DFT results

optB86b-vdW run on PbGe₂Si₅ [R3m] finished: electronic DOS in a window of about ±0.2 eV centered on the Fermi energy = 0.112 states/eV per atom
PET-OMat-S (machine-learned potential) run on Mg₄Zn₃O₇ [I4/mmm] finished: bulk modulus = 157 GPa
PBEsol+D3(BJ) run on BaLaS2F [P4/nmm], +1% biaxial strain in the (100) plane (remark: without LO-TO splitting) finished: highest-frequency Γ mode without LO–TO splitting = 374 cm-1
TM run on Sn₅Si₂C [P3m1], at 4 GPa finished: electronic DOS in a window of about ±0.2 eV centered on the Fermi energy = 0.295 states/eV per atom
GGA-PBEsol run on GaAlAsSb [P3m1], at 4 GPa (remark: without LO-TO splitting) finished: highest-frequency Γ mode without LO–TO splitting = 352 cm-1
HSE06 run on D022 NbNi₃, +2% uniaxial strain along [001], other dimensions held finished: computed electronic band gap = 0.00 eV
GGA-PBEsol run on HgZn₃S₂Se₂ [Cmm2] (remark: doubtful) finished: one-third of the trace of the high-frequency dielectric tensor = 7.951, direction-averaged n(0) = 2.820
r²SCAN run on Mg₃TiAg₄ [P4/mmm] finished: electronic DOS in a window of about ±0.2 eV centered on the Fermi energy = 0.571 states/eV per atom
SG4 run on ZrSn₂GeO₈ [I4̄] finished: computed electronic band gap = 2.15 eV
SevenNet-0 (machine-learned potential) run on IrPS [P2₁3], +1.2% uniaxial strain along [001] finished: wavenumber of the lowest-lying optical phonon at the Brillouin zone centre (negative if imaginary) = 72.13 cm-1
r²SCAN+D3(BJ) run on Tl₂O₂ClI [Pmm2], +2.4% biaxial strain in the (001) plane finished: V/N = 24.1 Å³/atom
r²SCAN+SOC run on Zr₄Hf₄SiGe₃ [I4mm] finished: V/N = 19.8 Å³/atom
GGA-PBEsol run on CSi₃Ge₄ [P3m1] finished: E_form = 0.29 eV atom⁻¹
PET-OMat-S+D3(BJ) (machine-learned potential) run on ZnHfN2 [P3m1] finished: V/N = 12.0 Å³/atom
LDA run on AgSn [P21/m] (remark: without LO-TO splitting) finished: highest-frequency Γ mode without LO–TO splitting = 169 cm-1
r²SCAN run on Rb4KH5 [R-3m] finished: unit-cell edge length a = 4.194 Å, c-axis lattice parameter = 51.48 Å, ρ = 2.452 g/cm3, mean nearest-neighbour distance = 2.958 Å, shortest K–X distance (X in the first shell) = 2.894 Å, maximum distance from K to its first-shell neighbors = 2.894 Å
r²SCAN run on LuYO₄ [Cm] (remark: without LO-TO splitting) finished: highest-frequency Γ mode without LO–TO splitting = 909 cm-1
GFN1-xTB (tight binding) run on Sn₃Ge₈Si [P3m1], +2.25% shear strain between [11-20] and [0001] (remark: without LO-TO splitting) finished: highest-frequency Γ mode without LO–TO splitting = 321 cm-1
vdW-DF3-opt2 run on BeZn₄SeTe₄ [Imm2] finished: CBM effective mass = 0.11 m₀
HSE06 run on TiAg₂Au [I4/mmm] (remark: doubtful: it relaxed to a cell whose proportions differ from the given one's by over 8%) finished: electronic DOS in a window of about ±0.2 eV centered on the Fermi energy = 0.400 states/eV per atom, spin polarization near the Fermi level = 12.76 %, largest atomic spin magnetic moment = 1.422 Bohr magnetons
HSE06 run on VNb₃C₂N₂ [P4/mmm] finished: computed electronic band gap = 0.00 eV
PET-MAD-S 1.6+D3(BJ) (machine-learned potential) run on KNa₃TiS₄ [P4̄3m] finished: E_form = -1.49 eV atom⁻¹
HSE06 run on Rh₂Cu₃ [R3̄m] finished: electronic DOS in a window of about ±0.2 eV centered on the Fermi energy = 0.590 states/eV per atom, isotropic shear modulus μ (Hill approximation) = 81.93 GPa, polycrystalline Young's modulus (Hill) = 213.3 GPa, C11 = 339.9 GPa, C12 = 116.7 GPa, C13 = 105.1 GPa
PET-OMAD-S (machine-learned potential) run on CdMgPtSb [F4̄3m] (remark: without LO-TO splitting) finished: highest-frequency Γ mode without LO–TO splitting = 196 cm-1